Q: What does PBE0-D3(BJ) give for gaseous MoHI2?
A: The coordination bond length Mo-H, central atom to ligand is 1.684 Å, the coordination bond length Mo-I, central atom to ligand is 2.584 Å, the IAO charge on the central Mo is 0.71 e and the Bader partial charge on the Mo centre is 1.13 e.

Task: estimate the ωB97X-D3(BJ) result for gaseous MoH2Cl4 (name: tetrachlorodihydridomolybdenum) (remark: the neutral has a lower form).
Answer: Mo(center)–H(ligand) distance 1.621 Å, shortest Mo–Cl bond length (central atom to ligand) 2.236 Å, longest Mo–Cl distance from the central atom to a ligand 2.282 Å, smallest Cl–Mo–Cl valence angle 94 °, maximum bond angle θ(Cl-Mo-Cl) 157 ° and θ_min(Cl–Mo–H) 80 °

Task: estimate the ωB97X-D3(BJ) result for the reactant complex of the gas-phase ligand exchange MoH2Cp2 + Al(C2H5)3 → MoH(C2H5)Cp2 + AlH(C2H5)2 (singlet).
Answer: r_Mo–H (bond cleaved in the reaction) 1.67 Å, Mo-H Mayer bond order (bond broken by the reaction) 0.68, r_Al–C (bond cleaved in the reaction) 1.99 Å, Al-C Mayer bond order (bond broken by the reaction) 1.00, Mo-C internuclear distance for the bond formed in going from reactants to products 4.06 Å and Mayer bond index of the Mo-C bond that the reaction creates 0.00

Task: estimate the ωB97X-D3(BJ) result for the gas-phase reaction MoH2Cp2 + HOSiH2OSiH2OH → MoH(OSiH2OSiH2OH)Cp2 + H2 (second reactant: a molecular model of a pair of neighbouring silanols; surface modeled: silica).
Answer: distance between the Mo and H atoms of the reacting bond in the first reactant 1.67 Å, Mayer bond index for the Mo-H bond that reacts in the first reactant 0.84, Hirshfeld charge of Mo in the first reactant 0.35 e, H–O interatomic distance for the bond undergoing reaction in the second reactant 0.97 Å and Mayer bond order (MBO) of the reactive H–O bond in the second reactant 0.93

Q: What does ωB97X-D3(BJ) give for gaseous MoH2F4⁻ (doublet, anion of: tetrafluorodihydridomolybdenum)?
A: The Mo(center)–H(ligand) distance is 1.651 Å, the shortest Mo–F bond length (central atom to ligand) is 1.917 Å, the longest Mo–F distance from the central atom to a ligand is 1.932 Å, the smallest F–Mo–F valence angle is 89 °, the maximum bond angle θ(F-Mo-F) is 173 ° and the θ_min(F–Mo–H) is 79 °.

Task: estimate the ωB97X-D3(BJ) result for the reactant complex of the gas-phase reaction MoH2Cp2 + SiH3NHSiH3 → MoH(N(SiH3)2)Cp2 + H2 (singlet; second reactant: a molecular model of an imide bridge; surface modeled: silicon nitride).
Answer: r_Mo–H (bond cleaved in the reaction) 1.68 Å, Mo-H Mayer bond order (bond broken by the reaction) 0.82, r_H–N (bond cleaved in the reaction) 1.02 Å, H-N Mayer bond order (bond broken by the reaction) 0.86, Mo-N internuclear distance for the bond formed in going from reactants to products 3.76 Å and Mayer bond index of the Mo-N bond that the reaction creates 0.00

Q: What does ωB97X-D3(BJ) give for gaseous MoH2Cl⁻ (quintet, anion of: chlorodihydridomolybdenum)?
A: The Mo(center)–H(ligand) distance is 1.766 Å, the Mo–Cl distance is 2.449 Å, the angle between the Mo–Cl and Mo–H bonds is 136 ° and the H–Mo–H interatomic angle is 88 °.

Q: What does ωB97X-D3(BJ) give for the reactant complex of the gas-phase insertion MoH2Cp2 + SiF2 → MoH(SiHF2)Cp2 (singlet)?
A: The r_Mo–H (bond cleaved in the reaction) is 1.70 Å, the Mo-H Mayer bond order (bond broken by the reaction) is 0.69, the Mo-Si internuclear distance for the bond formed in going from reactants to products is 3.13 Å, the Mayer bond index of the Mo-Si bond that the reaction creates is 0.39, the Si-H internuclear distance for the bond formed in going from reactants to products is 2.00 Å and the Mayer bond index of the Si-H bond that the reaction creates is 0.19.

Q: What does ωB97X-D3(BJ) give for the reactant complex of the gas-phase abstraction MoH2Cp2 + O → MoHCp2 + OH (2S+1 = 3)?
A: The r_Mo–H (bond cleaved in the reaction) is 1.68 Å, the Mo-H Mayer bond order (bond broken by the reaction) is 0.79, the O-H internuclear distance for the bond formed in going from reactants to products is 1.93 Å and the Mayer bond index of the O-H bond that the reaction creates is 0.07.

Task: estimate the ωB97X-D3(BJ) result for the transition state of the gas-phase reaction MoH2Cp2 + cyclo[OSiH2OSiH2] → MoH(OSiH2OSiH3)Cp2 (singlet path; second reactant: a molecular model of a siloxane ring of two Si; surface modeled: silica).
Answer: breaking molybdenum–hydrogen bond distance 2.17 Å, MBO(Mo–H) for the breaking bond 0.23, breaking silicon–oxygen bond distance 2.55 Å, MBO(Si–O) for the breaking bond 0.16, Mo-O distance (forming bond) 2.73 Å and Mayer bond order of the forming Mo-O bond 0.20

Q: What does PBE0-D3(BJ) give for gaseous MoHF5?
A: The coordination bond length Mo-H, central atom to ligand is 1.656 Å, the coordination bond length Mo-F, central atom to ligand is 1.828 Å, the IAO charge on the central Mo is 2.10 e and the Bader partial charge on the Mo centre is 2.94 e.

Task: estimate the ωB97X-D3(BJ) result for the reactant complex of the gas-phase ligand exchange MoH2Cp2 + AlI3 → MoHCp2I + AlHI2 (calculated as a singlet).
Answer: r_Mo–H (bond cleaved in the reaction) 1.66 Å, Mo-H Mayer bond order (bond broken by the reaction) 0.67, r_Al–I (bond cleaved in the reaction) 2.53 Å, Al-I Mayer bond order (bond broken by the reaction) 1.05, Mo-I internuclear distance for the bond formed in going from reactants to products 4.35 Å and Mayer bond index of the Mo-I bond that the reaction creates 0.04